First-principles data

r2SCAN meta-GGA gives LaCo2Ga2 (#139) a nearest neighbours (Co–Ga) of 2.39 Å and a nearest neighbours (La–Co) of 3.26 Å.
r2SCAN meta-GGA predicts that SrPtGeO5 (C2/c) has a nearest neighbours (Ge–O) of 1.76 Å, a nearest neighbours (Pt–O) of 1.98 Å and a nearest neighbours (Sr–O) of 2.36 Å.
r2SCAN meta-GGA gives Ba2Ag6In (P-3m1) a nearest neighbours (Ag–Ag) of 2.84 Å, a nearest neighbours (Ag–In) of 2.95 Å and a nearest neighbours (Ba–Ag) of 3.42 Å.
r2SCAN meta-GGA predicts that Pd3In2As (#63) has a nearest neighbours (Pd–As) of 2.48 Å and a nearest neighbours (Pd–In) of 2.76 Å.
r2SCAN+rVV10 predicts that C20H28N6O6S2 (#2) has a nearest neighbours (H–N) of 1.02 Å, a nearest neighbours (C–H) of 1.08 Å, a nearest neighbours (C–N) of 1.33 Å, a nearest neighbours (C–C) of 1.37 Å and a nearest neighbours (O–S) of 1.46 Å.
r2SCAN+rVV10 gives C16H8Cl2CuN2O4 (#4) a nearest neighbours (H–C) of 1.08 Å, a nearest neighbours (C–O) of 1.23 Å, a nearest neighbours (N–C) of 1.34 Å, a nearest neighbours (C–C) of 1.38 Å, a nearest neighbours (C–Cl) of 1.73 Å and a nearest neighbours (Cu–O) of 1.91 Å.
r2SCAN+rVV10 predicts that C15H9BrClN2O3Re (#2) has a nearest neighbours (H–C) of 1.08 Å, a nearest neighbours (C–O) of 1.16 Å, a nearest neighbours (N–C) of 1.30 Å, a nearest neighbours (C–C) of 1.38 Å, a nearest neighbours (C–Cl) of 1.73 Å and a nearest neighbours (Re–C) of 1.90 Å.
r2SCAN meta-GGA predicts that Sc5AgGa2 (#140) has a nearest neighbours (Ga–Ga) of 2.54 Å, a nearest neighbours (Sc–Ga) of 2.80 Å and a nearest neighbours (Sc–Ag) of 2.99 Å.
r2SCAN meta-GGA predicts that CuSc2B4O10 (P21/c) has a nearest neighbours (B–O) of 1.43 Å, a nearest neighbours (Cu–O) of 1.92 Å and a nearest neighbours (Sc–O) of 2.04 Å.
r2SCAN meta-GGA gives SrAlAmO4 (#107) a nearest neighbours (Al–O) of 1.87 Å, a nearest neighbours (Am–O) of 2.37 Å and a nearest neighbours (Sr–O) of 2.43 Å.
r2SCAN meta-GGA gives MnCoPtGa (#216) a nearest neighbours (Co–Ga) of 2.59 Å, a nearest neighbours (Mn–Co) of 2.59 Å and a nearest neighbours (Mn–Pt) of 2.59 Å.
r2SCAN meta-GGA gives Mn2FeAl3 (#123) a nearest neighbours (Fe–Al) of 2.62 Å and a nearest neighbours (Mn–Al) of 2.63 Å.
r2SCAN+rVV10 gives Ag5AuTe4 (C2/m) a nearest neighbours (Au–Te) of 2.68 Å and a nearest neighbours (Ag–Te) of 2.79 Å.
r2SCAN meta-GGA gives Sc6CO3N2 (C2/m) a nearest neighbours (Sc–C) of 2.22 Å, a nearest neighbours (Sc–N) of 2.22 Å and a nearest neighbours (Sc–O) of 2.28 Å.
r2SCAN meta-GGA predicts that Y6Rh5Pt (#65) has a nearest neighbours (Y–Rh) of 2.94 Å and a nearest neighbours (Y–Pt) of 2.97 Å.
r2SCAN meta-GGA predicts that LiAlOS (Pmc21) has a nearest neighbours (Al–O) of 1.76 Å, a nearest neighbours (Li–O) of 2.13 Å and a nearest neighbours (Al–S) of 2.24 Å.
r2SCAN+rVV10 predicts that CsCl-type YSb (Pm-3m) has a nearest neighbours (Y–Sb) of 3.28 Å.
r2SCAN+U predicts that Mg3FeSi2O8 (P21/c) has a nearest neighbours (Si–O) of 1.62 Å, a nearest neighbours (Mg–O) of 2.04 Å and a nearest neighbours (Fe–O) of 2.11 Å.
r2SCAN meta-GGA predicts that SrAgZn2Ge (#44) has a nearest neighbours (Zn–Ge) of 2.50 Å, a nearest neighbours (Ag–Zn) of 2.61 Å and a nearest neighbours (Sr–Ge) of 3.35 Å.
r2SCAN+rVV10 predicts that La6PdTe2 (#189) has a nearest neighbours (La–Pd) of 2.99 Å and a nearest neighbours (La–Te) of 3.36 Å.
r2SCAN meta-GGA predicts that AgAu4Zn8 (#25) has a nearest neighbours (Ag–Zn) of 2.57 Å, a nearest neighbours (Zn–Zn) of 2.63 Å and a nearest neighbours (Au–Zn) of 2.64 Å.
r2SCAN meta-GGA gives Ba2MgZn3Sn4 (#115) a nearest neighbours (Zn–Sn) of 2.68 Å, a nearest neighbours (Mg–Sn) of 2.86 Å and a nearest neighbours (Ba–Zn) of 3.63 Å.
r2SCAN meta-GGA predicts that Sr2CdPuO6 (#14) has a nearest neighbours (Pu–O) of 2.05 Å, a nearest neighbours (Cd–O) of 2.28 Å and a nearest neighbours (Sr–O) of 2.49 Å.
r2SCAN meta-GGA predicts that Mg8Sb (#139) has a nearest neighbours (Mg–Mg) of 3.13 Å and a nearest neighbours (Mg–Sb) of 3.17 Å.
r2SCAN meta-GGA predicts that La2Pt4AlSn3 (#115) has a nearest neighbours (Pt–Al) of 2.62 Å, a nearest neighbours (Pt–Sn) of 2.62 Å and a nearest neighbours (La–Sn) of 3.46 Å.
r2SCAN meta-GGA predicts that CaMgCu2P2 (P-3m1) has a nearest neighbours (Cu–P) of 2.29 Å, a nearest neighbours (Mg–Cu) of 2.78 Å and a nearest neighbours (Ca–P) of 3.00 Å.
r2SCAN meta-GGA predicts that Mo2Ni3Pt3 (#71) has a nearest neighbours (Mo–Mo) of 2.64 Å and a nearest neighbours (Ni–Pt) of 2.64 Å.
r2SCAN meta-GGA predicts that Sc2Ni2Ge (#71) has a nearest neighbours (Ni–Ni) of 2.36 Å, a nearest neighbours (Ni–Ge) of 2.41 Å and a nearest neighbours (Sc–Ni) of 2.69 Å.
r2SCAN meta-GGA predicts that SmPtSn (#189) has a nearest neighbours (Pt–Sn) of 2.81 Å and a nearest neighbours (Sm–Pt) of 3.06 Å.
r2SCAN meta-GGA gives Y3Rh2IrZn3 (#189) a nearest neighbours (Ir–Zn) of 2.61 Å, a nearest neighbours (Rh–Zn) of 2.73 Å and a nearest neighbours (Y–Ir) of 2.88 Å.
r2SCAN meta-GGA predicts that TiIr2Al3 (#26) has a nearest neighbours (Ir–Al) of 2.47 Å and a nearest neighbours (Ti–Ir) of 2.65 Å.
r2SCAN meta-GGA predicts that CsPO2S (P21/c) has a nearest neighbours (P–O) of 1.49 Å, a nearest neighbours (P–S) of 1.96 Å and a nearest neighbours (Cs–O) of 3.02 Å.